Calculated properties

Ru2CoCu4Al intermetallic [R3m, rhombohedral], Zn at the Al position (Zn_Al), 1/4 substitution by PBEsol → density of states within about 0.4 eV of the Fermi level 0.824 states/eV per atom, spin polarisation near the Fermi level -14.41 %, net spin moment of the cell 8.823 μB, largest spin moment on one atom 1.594 μB
Mg3Rh3Bi intermetallic [R-3m, rhombohedral], Ge at the Bi position (Ge_Bi), 1/4 substitution by r²SCAN+rVV10 → density of states within about 0.4 eV of the Fermi level 0.357 states/eV per atom
Mg14InBi intermetallic [P-6m2, hexagonal] by v2-sregTM → density of states within about 0.4 eV of the Fermi level 0.423 states/eV per atom
FeRhNi6 intermetallic [P4/mmm, tetragonal], neutral Fe-site vacancy (V_Fe), 32-atom host supercell by r2SCAN → density of states within about 0.4 eV of the Fermi level 0.974 states/eV per atom, spin polarisation near the Fermi level -68.44 %, net spin moment of the cell 32.11 μB, largest spin moment on one atom 3.219 μB
IrNiGe2 [Pmc21], neutral Ge vacancy (next to 2 Ge, 2 Ir and 4 Ni), 32-atom cell by AM05 → density of states within about 0.4 eV of the Fermi level 0.433 states/eV per atom
zirconium gallium silicide (Zr4GaSi) [I422, tetragonal], neutral Zr-site vacancy (V_Zr), 24-atom host supercell by HISS → density of states within about 0.4 eV of the Fermi level 0.635 states/eV per atom
Sr4MgZn3 intermetallic [Pmm2, orthorhombic], Zr at the Sr position (Zr_Sr) (next to 7 Zn), 1/16 substitution by r2SCAN → density of states within about 0.4 eV of the Fermi level 0.854 states/eV per atom
V6FeIr intermetallic [Pm-3, cubic], neutral interstitial N atom (N_i), 32-atom host supercell by OFR2 → density of states within about 0.4 eV of the Fermi level 0.801 states/eV per atom
barium bismuth phosphide (Ba4BiP) [P4/mmm, tetragonal] by PBEsol → density of states within about 0.4 eV of the Fermi level 0.720 states/eV per atom
iridium palladium nickel silicide (IrPdNi2Si2) [P4mm, tetragonal] by vdW-DF3-opt1 → density of states within about 0.4 eV of the Fermi level 0.391 states/eV per atom
Mg2PtAg3 [P2/m] by PBEsol → density of states within about 0.4 eV of the Fermi level 0.296 states/eV per atom
half-Heusler BiAuCa, Ag at the Ca position (Ag_Ca), 1/8 substitution by r2SCAN → density of states within about 0.4 eV of the Fermi level 0.149 states/eV per atom